With B2GP-PLYP-D3(BJ)//ωB97X-D3(BJ), we obtain for the gas-phase dissociation Al(CH2tBu)Cl2 → AlCl2 + CH2tBu (remark: not checked against measurements) a bond dissociation energy at 0 K of 3.38 eV.
Calculations on gaseous NiH (name: nickel monohydride) with binary-encounter-Bethe (BEB) theory on Hartree-Fock orbitals with an ωB97M-V threshold (remark: not checked against measurements; Hartree-Fock's electronic state may differ from DFT's) yield an electron-impact ionization rate coefficient (Maxwellian electrons, kT = 2 eV) of 2.7e-16 m³/s, an electron-impact ionization rate coefficient (Maxwellian electrons, kT = 3 eV) of 1.7e-15 m³/s, an electron-impact ionization rate coefficient (Maxwellian electrons, kT = 5 eV) of 8.2e-15 m³/s and an electron-impact ionization rate coefficient (Maxwellian electrons, kT = 10 eV) of 3.4e-14 m³/s.
Calculations on the etch step (*Si)2(*SiF)Si• + HCl(g) → (*Si)2(*SiF)SiCl + H(g) (the dangling bond taking Cl from HCl) on F-terminated Si(100)-(2×1) (one F per dimer atom) (1.18 nm² cell) with HSE06-D3(BJ)//r2SCAN+rVV10 with a CCSD(T) cluster correction (remark: this method missed its lab check on barriers; semilocal DFT tends to lower or remove radicals' barriers) yield an activation barrier (from the adsorbed state) of 1.19 eV, a transition-state energy (relative to the separated reactants) of 0.92 eV, a reverse barrier (from the adsorbed products) of 0.49 eV and an overall barrier (largest rise from any state to a later one, desorption included) of 1.19 eV.
With LAK on r2SCAN geometries, we obtain for a Ga atom (neighbours O at 1.85, 1.87, 1.96 and 2.06 Å; H at 1.67 Å; nearest metal Zn at 2.82 Å; 1.67 Å from the defect) at interstitial H (charge -1; as H on metal; nearest metals Ga at 1.7 Å, Ga at 1.8 Å, Ga at 2.5 Å, In at 2.8 Å and Ga at 3.2 Å) in amorphous InGaZnO4 (cooled at 270 K/ps) (remark: such values missed their lab check; a learned potential made the glass; usually not the lowest form at this charge; includes a lasting rearrangement of the glass) a quadrupole coupling C_Q of ⁷¹Ga of 7.5 MHz and a field-gradient asymmetry η of 0.60.